Computed values

## hexagonal CuAl in P-6m2
EAM (force field) results
total energy with respect to the Cmcm structure: 213.1 meV/atom

## cubic ScSi2 in Fm-3m
sX-LDA results
remark: doubtful: it includes the strain energy of another functional's geometry
total energy with respect to the Cmcm structure: 681.7 meV/atom

## cubic LaZn2In in Fm-3m
PBEsol results
total energy with respect to the Cmcm structure: 68.51 meV/atom